[PBEsol+DMFT] La2NiGa6(111) slab [Fm-3m, No. 225], 10.2 Å film: theoretical bandgap energy = 0.00 eV
[N12] CuHfP2(100) slab [P4/nmm, No. 129], 10.6 Å film: electronic density of states near the Fermi level (within about 0.2 eV) = 0.348 states/eV per atom
[HSE06] InGa6P3As4 [P1, No. 1], neutral Ga-site vacancy (V_Ga) (site 3 of 6), 28-atom cell: theoretical widest gap in the density of states around E_F = 1.260 eV, theoretical ε(lowest unoccupied) − ε(highest occupied) = 0.000 eV
[PBEsol] CoPt2Cu2(10-11) slab [R-3m, No. 166], 4.6 Å film: workfunction = 5.16 eV
[PBEsol] CaMg2Cu2 [Cmc21], (010) surface, 9.0 Å film: theoretical bandgap energy = 0.00 eV
[r2SCAN+rVV10] Nb6PtAl [Pm-3] (remark: doubtful: it includes the strain energy of another functional's geometry): E_f = -0.34 eV per atom
[r2SCAN+D4] CdZn6S7 [C2, No. 5], Zn-site Sb (Sb_Zn) (site 3 of 3), 1 in 12 (remark: doubtful): theoretical widest gap in the density of states around E_F = 0.837 eV, theoretical ε(lowest unoccupied) − ε(highest occupied) = 0.000 eV
[r2SCAN] Sr4Pt2Au [R-3m], Ga substituting for Pt, 25% Ga: electronic density of states near the Fermi level (within about 0.4 eV) = 0.582 states/eV per atom
[SevenNet-0 (machine-learned potential)] Ba10Bi4O3 [I4/mmm, No. 139], Bi-site Pb (Pb_Bi) (9-fold site), 1 in 8: substitution energy E_sub = 1.05 eV
[PBEsol] LaRu2Ge2(100) slab [I4/mmm, No. 139], 4.3 Å film: workfunction = 4.22 eV
[HISS] Ba3LaFe2O9 [P-3m1]: maximum spin magnetic moment on a single atom = 3.497 μ_B
[PBEsol+DMFT] MnAgZn [P4/nmm]: largest paramagnetic-state d-shell local moment at long times = 0.584 μ_B, largest instantaneous d-shell moment m_inst = 2.083 μ_B, m*/m_band = 1.654